{"formula": "TiIrAl3", "sg": "Pm-3m", "xc": "DFT (r2SCAN)", "D(E_F) with spin-orbit interaction [per eV per atom]": 0.51, "cohesive energy with SOC [eV per atom]": 5.06}
{"formula": "BiCu3O6", "sg": "Cmmm", "xc": "DFT (r2SCAN)", "D(E_F) with spin-orbit interaction [per eV per atom]": 0.25}
{"formula": "Fr2CuCrSe4", "sg": "Fddd", "xc": "r2SCAN+rVV10", "D(E_F) with spin-orbit interaction [per eV per atom]": 0.56}
{"formula": "Ti2W3", "sg": "R-3m", "xc": "DFT (r2SCAN)", "D(E_F) with spin-orbit interaction [per eV per atom]": 1.03, "cohesive energy with SOC [eV per atom]": 6.45}
{"formula": "La4PtTe2S", "sg": "P2/m", "xc": "r2SCAN+rVV10", "D(E_F) with spin-orbit interaction [per eV per atom]": 0.60}
{"formula": "HfTi2", "sg": "P-62m", "xc": "DFT (r2SCAN)", "D(E_F) with spin-orbit interaction [per eV per atom]": 0.77, "cohesive energy with SOC [eV per atom]": 5.06}
{"formula": "Zr6GaTe2", "sg": "P-62m", "xc": "DFT (r2SCAN)", "D(E_F) with spin-orbit interaction [per eV per atom]": 0.78}
{"formula": "Ba2CuAu3As4", "sg": "P-4m2", "xc": "DFT (r2SCAN)", "D(E_F) with spin-orbit interaction [per eV per atom]": 0.41}
{"formula": "BiNiTe", "sg": "P3m1", "xc": "r2SCAN+rVV10", "D(E_F) with spin-orbit interaction [per eV per atom]": 0.39}
{"formula": "PtCu6Au3", "sg": "P21/m", "xc": "DFT (r2SCAN)", "D(E_F) with spin-orbit interaction [per eV per atom]": 0.30}
{"formula": "Sr2CuAu2", "sg": "C2/m", "xc": "DFT (r2SCAN)", "D(E_F) with spin-orbit interaction [per eV per atom]": 0.47}
{"formula": "Y2RhIr3Si4", "sg": "P-4m2", "xc": "DFT (r2SCAN)", "D(E_F) with spin-orbit interaction [per eV per atom]": 0.48, "cohesive energy with SOC [eV per atom]": 6.26}